Computed values

| formula | symmetry | case | theory | remark | result |
|---|---|---|---|---|---|
| Mg6PtAg2 | P-3m1 | (10-11) surface, 14.7 Å film | PBEsol | - | work function Φ 3.42 eV |
| MgLaPd$_{2}$Al | P4/nmm | - | r2SCAN+rVV10 | - | average DOS within approximately ±0.2 eV of the Fermi level 0.588 states/eV per atom |
| Sr$_{2}$ZrTaO$_{6}$ | P$\bar{1}$ | neutral O vacancy (site 3 of 3), 30-site supercell | HSE06 | - | average DOS within approximately ±0.4 eV of the Fermi level 0.221 states/eV per atom |
| Mg$_{3}$Sc$_{4}$Ru | P4/mmm | (110)-oriented surface, 9.1 Å thin film | PBEsol | - | average DOS within approximately ±0.2 eV of the Fermi level 1.182 states/eV per atom |
| Ga4P3Sb | I-42m | neutral Sb vacancy, 32-atom cell, from the pure elements | r2SCAN | - | defect formation energy 3.25 eV |
| Fe$_{3}$Al$_{2}$ | Fdd2 | (100)-oriented surface, 8.6 Å thin film | HSE06 | doubtful: it includes the strain energy of another functional's geometry | surface formation energy 1.64 J/m² |
| Sb$_{3}$AsS$_{6}$ | P2$_{1}$/m | atomically thin sheet, 1L | rVV10 | - | electron affinity (EA) 4.61 eV |
| Nb$_{6}$IrAu | Pm$\bar{3}$ | - | r2SCAN | - | theoretical band gap 0.00 eV |
| Ba$_{5}$Ga$_{5}$Si | P$\bar{6}$m2 | neutral Si antisite on the Ga site (4-fold site), 33-site supercell | r2SCAN | - | average nearest-neighbor outward relaxation at the defect site -0.023 angstrom; largest displacement of a host atom 0.054 angstrom |
| Mg2HfTi3O10 | Cm | V substituting for Ti (site 3 of 3), 11.1% V | HSE06 | - | lattice constant a 9.831 angstrom; b-axis lattice constant 3.791 angstrom; lattice constant c 10.09 angstrom; average distance from the dopant site to its 6 nearest neighbors 1.956 angstrom; volume change per atom -0.245 % |
| Nb$_{5}$W$_{4}$Mo | P4/mmm | (110)-oriented surface, 4.5 Å thin film | PET-OMAD-S (machine-learned potential) | - | surface formation energy 2.72 J/m² |
| Co$_{2}$Ni$_{2}$InSb | P$\bar{6}$m2 | (11$\bar{2}$0)-oriented surface, 6.4 Å thin film | SevenNet-0 (machine-learned potential) | not the ground state | surface formation energy 0.99 J/m² |
| Y2ScAu2 | P4/mbm | neutral Sc vacancy, 30-atom cell | HSE06 | - | average DOS within approximately ±0.4 eV of the Fermi level 0.822 states/eV per atom |
| half-Heusler YbPtSb | - | neutral interstitial N atom, 24-site supercell | r2SCAN | doubtful | average DOS within approximately ±0.4 eV of the Fermi level 4.627 states/eV per atom |
| HfZrMo | I4mm | - | r2SCAN+SOC | - | cell volume per atom 20.0 Å³ per atom |
| SrCoAsO6 | P312 | - | HSE06 | - | theoretical band gap 1.96 eV |
| ZrFe$_{5}$Ga$_{7}$ | Cm | neutral Fe vacancy (next to 3 Fe and 7 Ga), 26-site supercell | PBEsol | - | average DOS within approximately ±0.4 eV of the Fermi level 0.651 states/eV per atom; spin polarization near the Fermi level -17.75 %; net μ$_{spin}$ per cell 14.84 μB; largest on-site spin moment 2.133 μB |
| 6R-TaSe$_{2}$ | - | substitutional Ca impurity at the Ta site (site 2 of 2), sublattice concentration 1/8 | r2SCAN+D3(BJ) | - | lattice constant a 3.540 angstrom; lattice constant c 37.51 angstrom; average distance from the dopant site to its 6 nearest neighbors 2.764 angstrom; volume change per atom 3.359 % |
| Ta$_{4}$MoC$_{4}$ | I4/m | (100)-oriented surface, 13.8 Å thin film | BEEF-vdW | - | theoretical band gap 0.00 eV |
| FeCo$_{2}$Se$_{4}$ | C2/m | (001)-oriented surface, 5.3 Å thin film | PBEsol | - | surface formation energy 1.00 J/m² |
| ScHfTe$_{4}$ | P2/m | atomically thin sheet, 1L | LDA | - | work function Φ 5.68 eV |
| SrMgIrGe$_{2}$ | I$\bar{4}$m2 | - | r2SCAN | - | lattice constant a 4.231 angstrom; lattice constant c 11.28 angstrom |
| Mo2CrRuN4 | P3m1 | (11-20) surface, 5.6 Å film | PBEsol | - | surface formation energy 2.27 J/m² |
| Cs$_{2}$Ni$_{3}$S$_{4}$ | Fmmm | - | mBEEF | - | theoretical max. energy gap near E$_{F}$ 1.375 eV; theoretical HOMO-LUMO gap 1.375 eV |